Computed values

When LaPd5 (P6/mmm) (r2SCAN structure) is calculated with DFT-PBEsol, the product ρλ of resistivity and mean free path (constant mean free path, along a) is 15.0 ×10⁻¹⁶ Ω m², the product ρλ of resistivity and mean free path (constant mean free path, along c) is 8.12 ×10⁻¹⁶ Ω m² and the product ρλ of resistivity and mean free path (constant mean free path, from the conductivity's mean over directions) is 11.7 ×10⁻¹⁶ Ω m².

We ran rev-vdW-DF2//r²SCAN+rVV10 on the reaction O-AlMe2* + H2O → O-AlMe(OH)* + CH4 (co-reactant's ligand exchange; following O-H* + AlMe3 → O-AlMe2* + CH4; the grafted Al is bonded to one O and one OH of the surface) on α-cristobalite SiO2(101) with 4.9 single silanols per nm² (1.63 nm² cell) (remark: r2SCAN+rVV10 missed its lab check on barriers) and found that its activation barrier (from the adsorbed state) is 0.71 eV, its transition-state energy (relative to the separated reactants) is -0.18 eV and its reverse barrier (from the adsorbed products) is 1.00 eV.

We ran RPBE//rev-vdW-DF2 on CH3CH adsorbed on the Al/Sc termination of Al3Sc(111) (remark: the same calculation in rev-vdW-DF2 missed its lab check) and found that its formation energy (against CH4(g) and H2(g)) is 1.78 eV.

When the reaction TiBr* + H* → Ti* + HBr* on Si-terminated C49-TiSi2(021) (axes a < c < b) is calculated with r²SCAN+rVV10//rev-vdW-DF2 (remark: this method puts whole depositions too far uphill), the reaction energy (each species adsorbed separately) is 2.57 eV.